Simulation summary

r2SCAN predicts that a neutral vacancy on the Te sublattice in Y10In3Te3 in P-62m (relative to the pure elements, supercell of 32 atoms) has a formation energy of 4.33 eV.